First-principles data

HSE06 hybrid DFT gives ordered Ta0.25Nb0.75As [C2, monoclinic] (remark: doubtful: it includes the strain energy of another functional's geometry) a NbAs–TaAs mixing energy (I41md endmembers as reference) of -1.720 meV per atom.